Calculated properties

We ran LAK on r²SCAN geometries on an O atom (bonded to 2 In and 1 Ga at 1.92 to 2.12 Å) in glassy InGaZnO4 (quenched sample no. 6, free of defects) (remark: such values missed their lab check; a learned potential made the glass) and found that its quadrupole coupling C_Q of ¹⁷O is 5.03 MHz.

We ran HSE06 on r²SCAN geometries on an O atom (bonded to 2 In and 2 Ga at 1.90 to 2.34 Å) in amorphous In-Ga-Zn oxide (In:Ga:Zn = 4:2:3) (defect-free, quenched sample 4) (remark: such values missed their lab check; a learned potential made the glass) and found that its quadrupole coupling C_Q of ¹⁷O is 3.55 MHz.

We ran HSE06 on r²SCAN geometries on an O atom (neighbours Ga at 1.91 Å (which has 4 O), Ga at 1.96 Å (5 O), Zn at 1.96 Å (5 O), Zn at 2.23 Å (3 O); 3.18 Å from the defect) at interstitial H (charge -1; as H on metal; nearest metals Zn at 1.6 Å, In at 2.0 Å, In at 3.3 Å, Ga at 3.4 Å and In at 3.6 Å) in amorphous In-Ga-Zn oxide (In:Ga:Zn = 2:2:1) (remark: such values missed their lab check; a learned potential made the glass; usually not the lowest form at this charge; includes a lasting rearrangement of the glass) and found that its quadrupole coupling C_Q of ¹⁷O is 1.78 MHz and its field-gradient asymmetry η is 0.65.